Calculations on InMe3 adsorbed on bare β-Si3N4(0001) (molecular adsorption, coverage 0.67 nm⁻²) with r2SCAN+rVV10 (remark: partly dissociated, with a bond stretched by over 18%; the surface is metastable, as it has a lower form; at best metastable, as a reacted form is lower in r2SCAN+rVV10) yield a shortest bond from adsorbate In to surface N of 2.22 Å, a shortest bond from adsorbate C to surface Si of 1.87 Å and a largest change in In-C bond length on adsorption of 0.570 Å.